First-principles data

formula & theory & remark & inter-sample standard deviation of the +1/-1 thermodynamic charge transition level, between the lowest-energy sites of each charge state [eV] \\
\hline
amorphous indium tin zinc oxide (In:Sn:Zn = 4:1:1 in atomic ratio) with interstitial hydrogen & HSE06 (relaxed in HSE06) & a learned potential made the glass; not checked against measurements; the RPA puts such levels lower in energy; some of its traps are shallow in r2SCAN, and may ionise in a larger cell & 0.09 \\
amorphous indium tin oxide (In:Sn = 5:1 in atomic ratio) with interstitial hydrogen & DD-PBE0 & a learned potential made the glass; not checked against measurements; some of its traps are shallow in r2SCAN, and may ionise in a larger cell & 0.20 \\